With SCAN, we obtain for TmN (thulium nitride) (space group Fm-3m) a mean density of states in a window of roughly ±0.2 eV centred on E_F of 2.192 states/eV per atom, a Fermi velocity averaged over the Fermi surface of 1.053 10⁵ m/s, a spin polarization P close to the Fermi level of -98.42 % and a highest spin moment of any atom of 1.789 μ_B.

With PBEsol, we obtain for Al6NiCoRu (space group P3m1) a mean density of states in a window of roughly ±0.2 eV centred on E_F of 0.514 states/eV per atom.

With optB88-vdW, we obtain for NbTaCN (space group Cm) (uniaxial [100] strain of -1.2%) a mean density of states in a window of roughly ±0.2 eV centred on E_F of 0.512 states/eV per atom, a Fermi velocity averaged over the Fermi surface of 3.383 10⁵ m/s, a strain energy of 2.088 meV atom⁻¹ and an applied uniaxial stress (σ > 0 for tension) of -5.038 GPa.

With r²SCAN, we obtain for A15 Nb3Sn (space group Pm-3n) a mean density of states in a window of roughly ±0.2 eV centred on E_F of 1.387 states/eV per atom.

Calculations on Bi3Au (space group P4/mmm) (under an applied pressure of 3 GPa) with WC yield a mean density of states in a window of roughly ±0.2 eV centred on E_F of 0.449 states/eV per atom and a Fermi velocity averaged over the Fermi surface of 11.32 10⁵ m/s.

Calculations on a freestanding sheet of NbVO4 with LDA yield a mean density of states in a window of roughly ±0.2 eV centred on E_F of 0.613 states/eV per atom.

Calculations on Fe2CoMn (space group P4/mmm) with PBE yield a mean density of states in a window of roughly ±0.2 eV centred on E_F of 1.541 states/eV per atom, a Fermi velocity averaged over the Fermi surface of 2.829 10⁵ m/s and a highest spin moment of any atom of 0.000 μ_B.

With PBEsol, we obtain for CoCuSi2 (space group Pmn21) (-2.25% biaxial strain in the (100) plane) a mean density of states in a window of roughly ±0.2 eV centred on E_F of 0.346 states/eV per atom.

With rev-vdW-DF2, we obtain for LiP2VSe6 (space group C2) (remark: doubtful: the average over energy may be far from the value at the Fermi level itself, and can even change the other way) a mean density of states in a window of roughly ±0.2 eV centred on E_F of 0.525 states/eV per atom.

With PBE, we obtain for SnCuIn3 (space group Cm) (remark: doubtful: the k-mesh, or the interpolation on it, may be too coarse) a mean density of states in a window of roughly ±0.2 eV centred on E_F of 0.375 states/eV per atom.

Calculations on PbBaH6 (space group R-3m) with PBEsol (remark: doubtful) yield a mean density of states in a window of roughly ±0.2 eV centred on E_F of 0.033 states/eV per atom.

Calculations on BiSb (space group P4/mmm) (started as Pm) with r²SCAN yield a mean density of states in a window of roughly ±0.2 eV centred on E_F of 0.552 states/eV per atom and an energy difference ΔE with respect to the P4/mmm phase of 0.00 meV atom⁻¹.

With PBEsol, we obtain for Sc2PCl3 (space group P4/mmm) (uniaxial [110] strain of -1.5%) a mean density of states in a window of roughly ±0.2 eV centred on E_F of 0.313 states/eV per atom, a strain energy of 1.724 meV atom⁻¹ and an applied uniaxial stress (σ > 0 for tension) of -1.579 GPa.

Calculations on PdNiSi2 (space group Pmn21) (-0.5% uniaxial strain along [001]) with r²SCAN yield a mean density of states in a window of roughly ±0.2 eV centred on E_F of 0.270 states/eV per atom.

Calculations on Li2Cd2NAs (space group R3m) with PBE yield a mean density of states in a window of roughly ±0.2 eV centred on E_F of 0.101 states/eV per atom.

With LDA, we obtain for Cu4Ni (space group C2/m) (ε_biax = +1% in the (100) plane) a mean density of states in a window of roughly ±0.2 eV centred on E_F of 0.432 states/eV per atom, a strain energy of 1.828 meV atom⁻¹ and an average in-plane stress (σ_xx + σ_yy)/2 (tensile > 0) of 2.824 GPa.

With PBE, we obtain for SrCaCr2Bi4 (space group P4mm) (remark: not the ground state; doubtful) a mean density of states in a window of roughly ±0.2 eV centred on E_F of 0.553 states/eV per atom.

Calculations on SnAgAu2 (space group P-6m2) (ε_biax = +2% in the (0001) plane, all other strains zero) with PBE yield a mean density of states in a window of roughly ±0.2 eV centred on E_F of 0.512 states/eV per atom.

With optB88-vdW, we obtain for NiRu2Ge2Si (space group P3m1) (under an applied pressure of 3 GPa) a mean density of states in a window of roughly ±0.2 eV centred on E_F of 0.954 states/eV per atom.

Calculations on Co3Ti3Ge2Si (space group P-6) (ε_biax = +1% in the (0001) plane) with revPBE yield a mean density of states in a window of roughly ±0.2 eV centred on E_F of 0.834 states/eV per atom.

Calculations on FeB-type titanium monosilicide (space group Pnma) (+3.6% shear deformation between [100] and [010]) with LDA (VWN) yield a mean density of states in a window of roughly ±0.2 eV centred on E_F of 0.324 states/eV per atom.

With PBEsol, we obtain for Sn2CGe (space group P3m1) (uniaxial [0001] strain of +2%) a mean density of states in a window of roughly ±0.2 eV centred on E_F of 0.280 states/eV per atom and a Fermi velocity averaged over the Fermi surface of 4.106 10⁵ m/s.

Calculations on SnZrTe4 (space group P-3m1) (ε_biax = +1% in the (0001) plane) with rVV10 yield a mean density of states in a window of roughly ±0.2 eV centred on E_F of 0.388 states/eV per atom.

With SCAN, we obtain for B2 RuNb a mean density of states in a window of roughly ±0.2 eV centred on E_F of 1.469 states/eV per atom and a Fermi velocity averaged over the Fermi surface of 3.370 10⁵ m/s.

Calculations on fcc tungsten with r²SCAN yield a mean density of states in a window of roughly ±0.2 eV centred on E_F of 1.219 states/eV per atom and a Fermi velocity averaged over the Fermi surface of 4.839 10⁵ m/s.

Calculations on TiWSSe3 (space group P3m1) (ε_biax = +3% in the (0001) plane, all other strains zero) with LDA yield a mean density of states in a window of roughly ±0.2 eV centred on E_F of 0.227 states/eV per atom, a strain energy of 23.63 meV atom⁻¹ and an average in-plane stress (σ_xx + σ_yy)/2 (tensile > 0) of 6.119 GPa.

With LDA (VWN), we obtain for alpha-W2C (space group P-3m1) a mean density of states in a window of roughly ±0.2 eV centred on E_F of 0.472 states/eV per atom and a Fermi velocity averaged over the Fermi surface of 6.803 10⁵ m/s.

Calculations on a freestanding sheet of GaCuSeTe with PBEsol yield a mean density of states in a window of roughly ±0.2 eV centred on E_F of 0.524 states/eV per atom and an average in-plane Young's modulus of the sheet of 30.08 N/m.

Experiment gives unstrained MnSn2 (I4/mcm) an ordered moment of 2.33 μB (for Mn). With LDA (VWN), we obtain for MnSn2 (manganese distannide) (space group I4/mcm) (ε_biax = -2.25% in the (100) plane) a mean density of states in a window of roughly ±0.2 eV centred on E_F of 0.602 states/eV per atom, a spin polarization P close to the Fermi level of -29.49 % and a highest spin moment of any atom of 1.946 μ_B.

Calculations on Pt2Ni4Si3 (space group Amm2) (uniaxial [010] strain of +1%) with r²SCAN yield a mean density of states in a window of roughly ±0.2 eV centred on E_F of 0.227 states/eV per atom.

Calculations on a freestanding sheet of AlCuAsI with PBE yield a mean density of states in a window of roughly ±0.2 eV centred on E_F of 0.534 states/eV per atom.

With LDA, we obtain for TlGaTe2 (thallium gallium telluride) (space group R-3m) a mean density of states in a window of roughly ±0.2 eV centred on E_F of 0.359 states/eV per atom.